r2SCAN gives Pd6Au2BP [R-3] a ΔEf of -0.26 eV/atom.
r2SCAN gives Sr5Al4 [C2/m] a ΔEf of -0.17 eV/atom.
r2SCAN predicts that Ca4Ni3Ga [Pmm2] has a ΔEf of -0.19 eV/atom.
r2SCAN predicts that Ag5Zn2Al2 [P-1] has a ΔEf of -0.01 eV/atom.
r2SCAN predicts that InAgY [P-6m2] has a ΔEf of -0.50 eV/atom.
r2SCAN predicts that PdZr3S [Cmcm] has a ΔEf of -1.03 eV/atom.
r2SCAN gives Pt2Pd2Fe3 [C2/m] a ΔEf of -0.21 eV/atom.
r2SCAN gives CaEuCN2Br2 [Cm] a ΔEf of -1.57 eV/atom.
r2SCAN gives FeNa2KH6 [P-1] a ΔEf of -0.16 eV/atom.
r2SCAN gives La7Y3 [Immm] a ΔEf of 0.06 eV/atom.
r2SCAN gives Re2PuBa3N8 [P-3m1] a ΔEf of -1.02 eV/atom.
r2SCAN gives BiSc8Sb2 [C2/m] a ΔEf of -0.56 eV/atom.
r2SCAN predicts that RuMoV6 [Amm2] has a ΔEf of -0.19 eV/atom.
r2SCAN predicts that Au2Sr4Ba [P2_1/m] has a ΔEf of -0.45 eV/atom.
r2SCAN predicts that BeCuP [P4/nmm] has a ΔEf of -0.22 eV/atom.
r2SCAN gives Ra3Si6O9N4 [P3] a ΔEf of -2.59 eV/atom.
r2SCAN predicts that RuMn2Se4 [C2/m] has a ΔEf of -0.63 eV/atom.
r2SCAN predicts that ZnRuY2C [P4/mmm] has a ΔEf of -0.47 eV/atom.
r2SCAN gives Ga2In4Ca [Cmmm] a ΔEf of -0.18 eV/atom.
r2SCAN gives Ag5La4Sr [P4/mmm] a ΔEf of -0.26 eV/atom.
r²SCAN+rVV10 predicts that PdPbCsCl6 [C2] has a ΔEf of -1.25 eV/atom.
r²SCAN+U+rVV10 gives MnPb3Br8 [C222] a ΔEf of -1.05 eV/atom.
r2SCAN predicts that SnGa3Ag2 [Cmcm] has a ΔEf of 0.11 eV/atom.
r2SCAN predicts that Zn2CaSi2 [P4/nmm] has a ΔEf of -0.30 eV/atom.